Calculated properties

Calculations on Ta2Ni3Al (P63/mmc) with DFT-HSE06 yield a mean density of states in a window of roughly ±0.4 eV centred on EF of 0.782 states/eV per atom.